1. amorphous Hf0.8Al0.2O1.9 on GaN: r²SCAN with hybrid band edges (remark: a learned potential made the glass; this method failed a lab check: barrier for electrons) electron tunneling barrier 2.218 eV
2. CoSn₂/4H-SiC(0001) contact: r²SCAN with HSE06 band edges (remark: this method failed its lab check) n-type SBH 1.31 eV, p-type SBH 1.82 eV
3. C2/c Pd5B2(201) on P6322 BaAl2O4(0001): r²SCAN+rVV10 with HSE06 band edges (remark: this method failed a lab check: a barrier's change between two metals on one substrate) n-type SBH 2.49 eV, p-type SBH 3.14 eV
4. interface between Ag(111) and Y₂SiO₅(001) (X2 oxyorthosilicate type): r²SCAN+rVV10 with HSE06 band edges n-type SBH 3.55 eV
5. V₃Sn/BeTe(001) contact: r²SCAN with HSE06 band edges (remark: this method failed its lab check) n-type SBH 1.80 eV, p-type SBH 0.61 eV
6. TiN/CdSe(000-1) contact: r²SCAN with HSE06 band edges (remark: this method failed a lab check: a barrier's change between two contacts on one III–V crystal; this method failed a lab check: a barrier's change between two nitrides or other such compounds on Si or Ge) n-type SBH 0.66 eV, p-type SBH 0.75 eV
7. WB₂/AlGaAs₂(110) contact: r²SCAN with HSE06 band edges (remark: this method failed its lab check) n-type SBH 0.87 eV, p-type SBH 0.87 eV
8. interface between Mo(110) and MgGa₂O₄(001) (spinel type): r²SCAN+rVV10 with HSE06 band edges n-type SBH 1.21 eV